Formula; Method; Remark; Spacing to the next energy level [meV]
Si with 3×10¹⁴ cm⁻³ B at −0.55% strain; VASP (PBEsol); the next with an even envelope; 15.3
Ga-doped Si (1×10¹⁵ cm⁻³) at +0.32% strain; VASP (r2SCAN); the next with an even envelope; 23.6
GaP subjected to +0.39% strain with Mg impurities at a density of 1×10¹³ cm⁻³; VASP (r2SCAN); the next with an even envelope; 22.4
InP with 1.2×10¹⁵ cm⁻³ Cd at +0.52% strain; VASP (r2SCAN); the next with an even envelope; 24.4
GaAs subjected to +0.35% strain with Si impurities at a density of 1×10¹³ cm⁻³; VASP (r2SCAN); the next with an even envelope; 14.2
InP:Zn ([Zn] = 9×10¹⁴ cm⁻³, ε = +0.53%); effective-mass theory with HSE06 parameters and dopant level; the next with an even envelope; 25.4
GaP:Cd ([Cd] = 1×10¹⁷ cm⁻³, ε = +0.32%); VASP (r2SCAN); the next with an even envelope; 17.9
silicon doped with 1×10¹³ cm⁻³ of arsenic at a strain of +0.08%; VASP (r2SCAN); the next with an even envelope; 8.52
InP with 5×10¹⁶ cm⁻³ Mg at +0.6% strain; VASP (PBEsol); the next with an even envelope; 21.3